Within r2SCAN shifted to the HSE06 gap, Mg3(AsO4)2 (Cmce) is found to have a refractive index in the long-wavelength limit of 1.73, a high-frequency dielectric constant ε∞ of 2.99, a RI at 589 nm of 1.75, an optical birefringence (λ → ∞) of 0.014, a Δn at 589 nm of 0.014 and an Abbe coefficient of 56.

Ac1 Ca1 P1 Te1 (R3m, No. 160) was studied in r2SCAN+rVV10 shifted to the HSE06 gap, where its refractive index in the long-wavelength limit equals 2.76, its high-frequency dielectric constant ε∞ equals 7.63, its RI at 589 nm equals 3.39, its optical birefringence (λ → ∞) equals 0.043, its Δn at 589 nm equals 0.154 and its direct absorption edge (α = 1 μm⁻¹) equals 2.14 eV.